We ran PBEsol on tetragonal ZnBeTe₂ (P-4m2) (+0.8% strain applied along the [110] axis) and found that its static relative permittivity is 10.1. When PbCO2Cl (C2/m) (+2% biaxial strain in the (010) plane, other dimensions held) is calculated with r2SCAN, the static relative permittivity is 26.2. When 10H-SiC (P3m1) (pressure: 8 GPa) is calculated with r2SCAN, the static relative permittivity is 9.8. Experiment gives SiC (phase not stated) at ambient pressure a static permittivity of 9.7 (298 K). When trigonal CaBaLi₂As₂ (P-3m1) is calculated with LDA (remark: doubtful), the static relative permittivity is 25.8. When triclinic ScLu₃S₈ (P1) (keeping the YLu₃S₈ lattice) is calculated with PBEsol, the static relative permittivity is 13.4. When tetragonal Zn₂CdMgS₄ (I-42m) (-0.75% strain applied along the [110] axis) is calculated with PBEsol, the static relative permittivity is 8.6. We ran r2SCAN on ZnGaAlSe3Te (P1) and found that its static relative permittivity is 9.5. When orthorhombic In₂Cd₃Zn₂S₈ (F222) is calculated with r2SCAN, the static relative permittivity is 9.4. When monoclinic Ca₃NF₃ (P2₁/m) is calculated with r2SCAN, the static relative permittivity is 10.5. We ran r2SCAN on monoclinic Bi₂GaInMg₄N₈ (Pm) (remark: doubtful) and found that its static relative permittivity is 11.3. When tetragonal ScFrO₂ (I-42d) is calculated with r2SCAN, the static relative permittivity is 14.0. When 2H-AlAgO₂ (biaxial ε∥ = -1.5%, (11-20) plane) is calculated with r2SCAN, the static relative permittivity is 10.0.